First-principles data

According to r2SCAN+rVV10, the reaction Ru(cymene)(chd·H)* + H2 → Ru(chd·H)(H2)* + cymene (with further changes of bonds) on methylated amorphous SiO2 (a model of SiOCH), with 2.8 Si-CH3 and 1.4 OH per nm², carrying the product of O-H* + Ru(cymene)(chd) → O-Ru(cymene)(chd·H)* (1.45 nm² cell) (remark: not checked against measurements; one patch of a glass that a learned potential made; other bonds change too; the slab may have a lower form) has a reaction energy (from the separated reactants to the adsorbed products) of 0.51 eV, a reaction energy (from the separated reactants to the separated products) of 1.29 eV and a desorption energy of the gaseous product of 0.78 eV.
At the r2SCAN+rVV10 level, the etch step (*N)2SiF2 + MeOH(g) → (*N)SiF2(OCH3) + *NH (MeOH breaking the Si-N back bond; once the site has reacted with 1 HF; the site also has a dative bond to *NH2) on β-Si3N4(0001) with a mixed termination of 6.0 NH2 nm⁻² and 6.0 NH nm⁻² (1.50 nm² cell) (remark: charges from the smooth valence density) shows a Bader charge of the reacting N atom at the transition state of -2.21 e, a Bader charge of the reacting Si atom at the transition state of 3.19 e, a Bader charge of the reacting O atom at the transition state of -1.37 e and a Bader charge of the reacting H atom at the transition state of 0.68 e.
According to r2SCAN+rVV10, a surface Mo atom (bonded to 10 Mo, and to O and Mo of the adsorbate; level with the adsorbate-free surface's top heavy atom) beside reacted MoOCl4 (split into ClMoO (on Mo) and 3 × Cl (on Mo)) on bare Mo(110) (coverage 0.89 per nm²) (remark: other products may be lower) has a shortest bond length Mo-Mo of 2.63 Å, a longest bond length Mo-Mo of 3.21 Å, a bond length Mo-O (to the adsorbate) of 2.13 Å and a bond length Mo-Mo (to the adsorbate) of 2.37 Å.
According to HSE06-D3//r2SCAN+rVV10, BCl3 on aminated monoclinic HfO2(001) bearing 3.8 nm⁻² bridging NH2 and 3.8 nm⁻² bridging OH (coverage 0.95 per nm², intact) (remark: not checked against measurements; the surface is metastable, as it has a lower form) has an adsorption energy (negative if bound) of -1.82 eV.
According to r2SCAN+rVV10, the reaction MoCl3* → MoCl2* + Cl* (further dissociation; following MoCl5 → MoCl4* + Cl* and then MoCl4* → MoCl3* + Cl*; the grafted Mo is bonded to four Cu of the surface) on Cu(111) clean surface (0.88 nm² cell) (remark: not checked against measurements) has an activation barrier of 0.14 eV.
At the optB88-vdW//rev-vdW-DF2 level, CH3 loss from Si(CH3)(OC(CF3)(CHC(CF3)(O)))* on Ru(0001) to give SiOC(CF3)(CHC(CF3)(O))* and CH3* (remark: the same calculation in rev-vdW-DF2 missed its lab check) shows an activation barrier from the adsorbed reactant of 1.13 eV.
According to PBE0-D3(BJ), gaseous [Mg(Me-amd)2]2 (Me-amd: N,N'-dimethylacetamidinato) has a shortest Mg-N distance (centre to ligand) of 2.079 Å, a longest Mg-N distance (centre to ligand) of 2.190 Å, an intrinsic atomic orbital charge on the central Mg of 1.57 e, a Bader charge on the central Mg of 1.73 e and a distance between the two central atoms of 2.982 Å.
According to ωB97M-V//ωB97X-D3(BJ), Cl atom loss from gas-phase HfCl4(OH2)⁻ to give HfCl3(OH2)⁻ (remark: not checked against measurements) has a dissociation energy at 0 K of 5.00 eV.
According to PBEsol on HSE06 geometries, Os replacing Ga in ZnGaInO4 (P2/m, no. 10) (Ga and Zn ordered in rows, charge +2, spin 1/2, about Cs symmetry, nucleus: Os with 5 O at 1.82 to 2.06 Å, part of the defect and with the most spin) (remark: transition-metal guests' couplings missed their lab check; much of the isotropic part may be the PAW potential's error; the PAW potential made test molecules' isotropic parts too large; the orbital term is left out, and may be large; the isotropic part lacks core polarization) has an isotropic ¹⁸⁹Os hyperfine coupling a of -239 MHz.
According to r²SCAN, As(i) diffusion in ZrHfO4 (Pc, no. 7) (an ordered alloy, path: the lowest for long-range travel along one line, charge -1) (remark: a rival form or path lies close; it may have changed its form; not checked against measurements) has a migration barrier at -2% biaxial strain in the (001) plane of 0.540 eV and a migration barrier at +2% biaxial strain in the (001) plane of 0.988 eV.
According to HSE06 on r2SCAN geometries, an O atom (bonded to 1 In, 1 Ga and 2 Zn at 1.86 to 2.20 Å) in non-crystalline In–Ga–Zn oxide with [In]:[Ga]:[Zn] = 1:4:1 (defect-free, quenched sample 2) (remark: such values missed their lab check; a learned potential made the glass) has a quadrupole coupling C_Q of ¹⁷O of -3.20 MHz.
At the r2SCAN-D4/SMD//B3LYP-D4 level, the aqueous cleavage of the Si-N bond of Si(NH2)3-N(SiH3)2 (a cluster model of silicon nitride) by water (helped by NH4⁺) (3 further explicit waters, etchant at 1 mol/L, associative path) (remark: this method missed its lab check) shows a Gibbs energy of the seventh transition state relative to the separated reactants (Si-N breaks, 25 °C) of 11.0 kJ/mol and a Gibbs energy of the product complex relative to the separated reactants (25 °C) of -73.6 kJ/mol.
At the r2SCAN+rVV10 level, a surface W atom (bonded to 10 W, and to O of the adsorbate; 0.1 Å above the adsorbate-free surface's top heavy atom; one of 4 alike) beside reacted MeSO3H (split into CH3O2S (on W) and OH (on W)) on clean W(110) surface (coverage 0.88 per nm²) (remark: other products may be lower) shows a shortest bond length W-W of 2.70 Å, a longest bond length W-W of 3.21 Å and a bond length W-O (to the adsorbate) of 2.16 Å.
At the optB88-vdW//rev-vdW-DF2 level, atomic Cl adsorbed on Si-terminated tetragonal MoSi2(112) precovered with 3.2 CH per nm² (1.24 nm² cell) (remark: the same calculation in rev-vdW-DF2 missed its lab check on clean surfaces) shows an adsorption energy (negative if bound) of -4.00 eV and a change in adsorption energy from the clean surface (positive if weaker) of -0.23 eV.
At the RPBE ΔSCF on r2SCAN+rVV10 geometries level, a Ge atom (in ClGe; bonded to Cl, and to 2 Ru of the surface) of reacted GeCl4 (split into ClGe (on Ru) and 3 × Cl (on Al and Ru)) on clean RuAl(110) (coverage 1.00 per nm²) (remark: its lab check passed, but had no case like this; a 3p hole stands in for the 3d one; other products may be lower) shows a core-level Ge 3d5/2 binding energy (from the Fermi level, calibrated to one measured line) of 29.38 eV.
According to r2SCAN+rVV10, the reaction Ru(tmm)(CO)3 → Ru(tmm)(CO)2* + CO (Ru(tmm)(CO)3 = tricarbonyl(trimethylenemethane)ruthenium) at a full inhibitor layer of (dimethylamino)trimethylsilane (bound by SiMe3(NMe2) + H* → SiC3H9* + C2H7N; 3.0 per nm²) on hydroxylated monoclinic ZrO2 (-111) surface with a bridging OH density of 4.5 nm⁻² (1.33 nm² cell) (remark: not checked against measurements; from a constrained structure, not a true saddle) has a transition-state energy (relative to the separated reactants) of 3.50 eV, an activation barrier (from the adsorbed state) of 3.95 eV and a shift of the transition-state energy by the inhibitor (inhibited less uninhibited surface, each at its best site) of 2.80 eV.
According to RPBE on rescaled rev-vdW-DF2 geometries, a layer of atomic H on the Al-terminated Al3Ta(110) surface (10.0 H atoms/nm²) (remark: the same calculation in rev-vdW-DF2 missed its lab check on pure metals) has a mean adsorption energy per H atom (H taken from gaseous ½ H2, negative if exothermic) of -0.01 eV.
According to LAK on r2SCAN geometries, an O atom (bonded to 2 In and 1 Ga; to 1 In and 2 Ga without the defect; 2.77 Å from the defect) at an O vacancy holding one H (charge -1; as H on metal; the missing O was bonded to 3 In and 1 Ga; nearest metals In at 2.1 Å, Ga at 2.2 Å, In at 2.5 Å, In at 2.7 Å and In at 3.7 Å) in amorphous In-Ga mixed oxide with a molar In-to-Ga ratio of 3:1 (remark: such values missed their lab check; a learned potential made the glass; it may ionize in a larger cell; metals trap two of the electrons, and in HSE06 such forms are almost never as stable as charge +1) has a quadrupole coupling C_Q of ¹⁷O of 3.05 MHz.
At the RPBE at r2SCAN's lattice level, a complex of a B substitutional and an Au substitutional in diamond cubic Si (charge +1, C3v symmetry, local vibrational mode: the only one, 2-fold degenerate) shows a harmonic wavenumber (64-site cell, one k-point) of 637 cm-1.
At the rev-vdW-DF2 level, the reaction SiF* + H* → HF* + Si* on Si-terminated C49-TiSi2(021) (axes a < c < b) (remark: not checked against measurements) shows a reaction energy (each species adsorbed separately) of 1.73 eV.
At the HISS level, interstitial H atom in the vicinity of the a-HfO2/a-InGaZn4O7 interface (2.7 Å into the amorphous HfO2 from interface 1, bonded to 1 O at charge +1, bonded to 1 Ga + 1 Zn at charge -1, Fermi level at the VBM of amorphous InGaZn4O7, against H2 molecules) (remark: one site in one model; its depth differs with its charge; not checked against measurements) shows a formation energy (charge -1) of 4.27 eV.
According to HISS + transition-state theory with a kT/h prefactor, a Si dangling bond (backed by three Si, a model of the Pb1 centre) near the interface of SiO2 on a Si(001) substrate (model #2) (1.1 Å into the Si from interface 2, total charge 0, reaction: Si• + H2 → Si-H + H) (remark: one path at one site in one model; the released atom ends up bonded, not free; the same calculation in HSE06 missed its lab check) has a log10 of the zero-point-corrected forward rate per second (at 125 °C) of -1.1, a log10 of the zero-point-corrected forward rate per second (at 400 °C) of 4.8, a log10 of the zero-point-corrected reverse rate per second (at 125 °C) of 4.3 and a log10 of the zero-point-corrected reverse rate per second (at 400 °C) of 8.0.
At the r2SCAN+rVV10 level, polar orthorhombic (Pca21) Hf0.5Zr0.5O2 with Y on 6.25% of the cation sites and compensating vacancies on 1.56% of the O sites ((001) film at +2% biaxial strain, one quasi-random Hf15Zr15Y2O63 cell) shows an effective coordination number of O of 3.3 and a mean bond length of O of 2.152 Å.
At the ωB97M(2)//PBE0-D3(BJ) level, the gas-phase reaction ZrF4(thf) → ZrF4 + THF (thf: tetrahydrofuran) (remark: not checked against measurements) shows a bond dissociation enthalpy at 298 K of 94.9 kJ/mol.
According to scalar-relativistic r2SCAN, an isolated neutral Ne–Mg atom pair (lowest electronic state found, positive if the Mg end is positive) has a dipole moment (0.1 Å apart) of 1.36 D, a dipole moment (0.125 Å apart) of -0.39 D, a dipole moment (0.15 Å apart) of -0.63 D, a dipole moment (0.2 Å apart) of -0.65 D, a dipole moment (0.25 Å apart) of -0.52 D and a dipole moment (0.3 Å apart) of -1.59 D.
According to HSE06 ΔSCF on r2SCAN+rVV10 geometries, a C atom (bonded to 3 H and O) of intact adsorbed SiMe3(OMe) on amorphous Al2O3 surface at a coverage of 7.2 OH per nm² (coverage 0.90 per nm²) (remark: its lab check passed, but had no case like this; one small patch, and a learned potential made the glass; the surface is metastable, as it has a lower form) has a core-level C 1s binding energy (from the vacuum level of the adsorbate-free surface, calibrated to one measured line) of 292.23 eV.
According to r2SCAN with semicore states, an In atom (bonded to 6 O at 2.14 to 2.28 Å) in non-crystalline In–Ga–Zn oxide with [In]:[Ga]:[Zn] = 2:1:1 (defect-free, quenched sample 2) (remark: such values missed their lab check, which had only other elements; a learned potential made the glass) has a quadrupole coupling C_Q of ¹¹⁵In of 144 MHz.
According to r²SCAN, Fe in an interstitial position in 4H-SiC has a Bader charge of the Fe atom (defect charge +2) of 0.41 e, a Bader charge of the Fe atom (defect charge 0) of 0.05 e, a Bader charge of the Fe atom (defect charge -1) of -0.27 e and a Bader charge of the Fe atom (defect charge -2) of -0.56 e.
At the PBEsol level, Nb(110) shows a work function of 4.60 eV.
According to optB88-vdW//rev-vdW-DF2, the reaction of surface-bound MoNCl3 with one hydrogen adatom that leaves MoNCl2 and HCl adsorbed on the Mo/N-terminated (001) face of beta-phase Mo2N (remark: this method puts whole depositions too far uphill) has a reaction energy (each species adsorbed separately) of 2.11 eV.
According to RPBE//r2SCAN+rVV10, the reaction GeH4(g) + Cl* → GeH3* + HCl(g) (exchange with a surface group; the two bonds swap partners) at a surface Ge atom next to Si on Si(001) surface with a 2×1 surface unit cell and Cl termination (2.36 nm² cell) (remark: not checked against measurements; includes a rearrangement after desorption) has a desorption energy of the gaseous product of -0.92 eV.
At the transition-state theory with Eckart tunneling on ωB97M-V//ωB97X-D3(BJ) level, the metathesis reaction MoCl4 + Si2H6 → MoHCl3 + SiH3SiH2Cl in the gas phase (remark: not checked against measurements) shows a log10 of the reaction probability per collision (100 °C, high-pressure limit) of -17.4, a log10 of the reaction probability per collision (200 °C, high-pressure limit) of -14.7, a log10 of the reaction probability per collision (300 °C, high-pressure limit) of -13.0 and a log10 of the reaction probability per collision (400 °C, high-pressure limit) of -11.7.